1. orthorhombic IrNi3Cu4 [Cmm2]: HSE06 (remark: doubtful) average volume per atom 12.2 Å³/atom
2. tetragonal Co2NiGa3 [P4/mmm]: MACE-MPA-0 (machine-learned potential) (remark: doubtful: it relaxed to a cell whose proportions differ from the given one's by over 8%) average volume per atom 12.1 Å³/atom
3. rhombohedral Pt3Pd4 [R3]: PET-OMat-S (machine-learned potential) bulk modulus B 199 GPa
4. cubic TiAl3N4 [Pm-3m]: PBEsol average volume per atom 8.6 Å³/atom
5. trigonal Fe7Co2 [P-3m1]: EAM (force field) (remark: without LO-TO splitting) highest-frequency Γ mode without LO–TO splitting 284 cm⁻¹
6. orthorhombic BaSiO3 [P212121], +1.2% (001) biaxial strain: r²SCAN optical absorption threshold at 10 per micron 6.485 eV, optical reflectance for 589 nm light 6.962 %, RI at 589 nm 1.717, k (589 nm) 0.000, RI at 193 nm 2.152, k (193 nm) 0.130 [experiment: unstrained BaSiO3 (P212121): refractive index = 1.67]
7. Mg2YSbO6 [R3], +1.2% shear strain between [0001] and [1-100]: HSE06 computed band gap 5.35 eV
8. orthorhombic WRu2Pt [Amm2], -2% (001) biaxial strain: revTPSS mean density of states in a window of roughly ±0.2 eV centred on E_F 0.720 states/eV per atom, ΔE vs. the undeformed cell 19.11 meV/atom, mean biaxial stress (tension positive) -11.18 GPa
9. RbMgAs [P4/nmm]: TASK directionally averaged hole effective mass (harmonic mean) 0.751 m₀
10. cubic MgZrPdCd [F-43m]: PBEsol bulk modulus B 109 GPa
11. tetragonal CrN [I4/mmm], -3% [100] uniaxial strain: HSE06 magnetic moment per atom 0.00 μB/atom
12. tetragonal Ca2Au5Al2 [P4/mmm]: LDA (remark: doubtful) mean density of states in a window of roughly ±0.2 eV centred on E_F 0.369 states/eV per atom